Calculated properties

With PBE+rVV10L, we obtain for rhombohedral TiAl2NbCo8 in R3m (remark: doubtful: it includes the strain energy of another functional's geometry) a formation energy of -0.2 eV per atom.

With PBEsol, we obtain for tetragonal Fe4Co5Ni in P4/mmm a formation energy of 0.0 eV per atom.

With SevenNet-0 (machine-learned potential), we obtain for MnFeCo6 in P4/mmm a formation energy of 0.0 eV per atom.

Calculations on monoclinic Ce3SnO8 in C2/m with LDA (remark: doubtful: it includes the strain energy of another functional's geometry) yield a formation energy of -3.3 eV per atom.

Calculations on monoclinic Pb2Sn8Se5Te5 in Cm with PET-MAD-S 1.6 (machine-learned potential) yield a formation energy of -0.4 eV per atom.

Calculations on monoclinic ordered Al0.5Ga1.5O3 in Cm with MACE-MPA-0 (machine-learned potential) yield a formation energy of -2.3 eV per atom.

Calculations on InAlGa2As4 in Cm with PBE yield a formation energy of -0.3 eV per atom.

With rev-vdW-DF2, we obtain for monoclinic TiMoTe4 in C2/m a formation energy of -0.4 eV per atom.

With LDA, we obtain for tetragonal ScZrMnCo in P4mm (remark: doubtful: it includes the strain energy of another functional's geometry) a formation energy of -0.2 eV per atom.

Calculations on hexagonal HgSnS2 in P-6m2 with rev-vdW-DF2 yield a formation energy of -0.1 eV per atom.

With PET-OMat-S (machine-learned potential), we obtain for monoclinic Ge4C in C2/m a formation energy of 0.4 eV per atom.

With LDA, we obtain for rhombohedral GeBi2S2Te2 in R3m a formation energy of 0.0 eV per atom.